Calculated properties

DFT-r2SCAN gives Tl2MgNiGaAl9F36 (P-1) a compression modulus of 55 GPa.
DFT-r2SCAN gives ZrGeO4 (Cmmm, #65) a compression modulus of 229 GPa. When ZrGeO4 (I41/a) is measured, the bulk modulus is 238 GPa.
DFT-r2SCAN gives In6Cd4Sb12Te (I-43m, #217) a compression modulus of 37 GPa.
r2SCAN+D4 predicts that ZrTeSe (P3m1, #156) has a compression modulus of 27 GPa.
DFT-r2SCAN predicts that VCoB3 (Cmcm) has a compression modulus of 306 GPa.
DFT-r2SCAN gives CuP2Se (C2/m, #12) a compression modulus of 36 GPa.
DFT-r2SCAN predicts that AlNa2K3Ge2S8 (C2, #5) has a compression modulus of 17 GPa.
r2SCAN+U gives WCrO5 (P4/n, #85) a compression modulus of 44 GPa.
DFT-r2SCAN gives Be3HgBr8 (Cc, #9) a compression modulus of 1 GPa.
r2SCAN+rVV10 predicts that BaSbF5 (P4/nmm, #129) has a compression modulus of 30 GPa.
r2SCAN+rVV10 predicts that Cd3MgSe4 (P-43m, #215) has a compression modulus of 53 GPa.
r2SCAN+U gives orthorhombic CrBiO3 a compression modulus of 191 GPa.